Task: estimate the DFT-PBEsol result for Ag₂In in P6₃/mmc.
Answer: heat of formation -0.03 eV/atom

Q: What does DFT (LDA) give for MgGeO₂ in P4mm?
A: The heat of formation is -1.76 eV/atom.

Task: estimate the vdW-DF-cx result for NbMnGe in P-62m (remark: doubtful: it includes the strain energy of another functional's geometry).
Answer: heat of formation -0.35 eV/atom

Q: What does DFT-PBE give for InGa₂BP₄ in P3m1?
A: The heat of formation is -0.10 eV/atom.